First-principles data

According to DFT (r2SCAN), rhombohedral C₂GaHf₄N (R-3m, No. 166) (nonmagnetic calculation) has a calculated band gap of 0.00 eV.

According to DFT (r2SCAN), monoclinic K₂O₈S₂Sr (C2, No. 5) has a calculated band gap of 6.84 eV.

At the hybrid DFT (HSE06) level, monoclinic Br₆Li₃Lu (C2, No. 5) shows a calculated band gap of 5.81 eV.

At the DD-RSH-CAM with spin-orbit coupling level, orthorhombic CaS₂Se₂Y₂ (Pnma, No. 62) shows a calculated band gap of 2.50 eV.

According to hybrid DFT (HSE06), CdZnS2 (Pmn21) has a calculated band gap of 2.57 eV.

At the GW (G0W0 from r2SCAN) level, half-Heusler TiPtSn (F-43m) (start: r²SCAN) shows a calculated band gap of 0.98 eV.

According to DFT (r2SCAN), tetragonal AgGaS₃Zn (I-42d, No. 122) has a calculated band gap of 1.67 eV.

At the hybrid DFT (HSE06) level, rhombohedral GaPSZn (R3m, No. 160) shows a calculated band gap of 2.59 eV.

According to hybrid DFT (HSE06), hexagonal AlCOY (P6₃mc, No. 186) has a calculated band gap of 2.23 eV.

According to r2SCAN0, xenotime-type AsO₄Sc has a calculated band gap of 7.49 eV.

According to DFT (r2SCAN), monoclinic O₆RuSr₂Ta (C2/m, No. 12) has a calculated band gap of 0.00 eV.

At the DFT (r2SCAN) level, Li2AgSn (F-43m) shows a calculated band gap of 0.00 eV.

At the hybrid DFT (HSE06) level, orthorhombic Ba₂CF₂N₂ (Cmce, No. 64) shows a calculated band gap of 4.70 eV.

According to hybrid DFT (HSE06), cubic Cl₆Cs₂Ru (Fm-3m, No. 225) has a calculated band gap of 1.74 eV.

According to HSE06+D3, orthorhombic I₂In (Pnna, No. 52) has a calculated band gap of 2.10 eV.

At the hybrid DFT (HSE06) level, monoclinic B₄Ga₈O₁₈ (Cm, No. 8) shows a calculated band gap of 4.80 eV. Experimentally, B4Ga8O18 (C2/m) has a band gap of 4.46 eV (powder, hydrothermal synthesis).

At the DD-r2SCANH with spin-orbit coupling level, tetragonal Ga₂GeSe (I-42d, No. 122) shows a calculated band gap of 1.19 eV.

According to hybrid DFT (HSE06), tetragonal Ca₂CuFeO₃Se (P4/nmm, No. 129) has a calculated band gap of 2.19 eV.

At the PBE0 level, orthorhombic F₇KSnZr (Pnma, No. 62) shows a calculated band gap of 6.47 eV.

At the HSE06 with spin-orbit coupling level, tetragonal C₄CaO₄ (I4/mcm, No. 140) shows a calculated band gap of 3.59 eV.

According to hybrid DFT (HSE06), trigonal Bi₂Ca₄O₉ (P-3c1, No. 165) has a calculated band gap of 3.18 eV.

According to G0W0 with spin-orbit coupling, La2(CN2)NCl (Cmmm) has a calculated band gap of 2.99 eV.

According to DFT (r2SCAN), tetragonal GeLi₂O₄Pb (I-42m, No. 121) has a calculated band gap of 3.33 eV.

At the hybrid DFT (HSE06) level, rhombohedral B₂BaHfO₆ (R-3c, No. 167) shows a calculated band gap of 6.59 eV.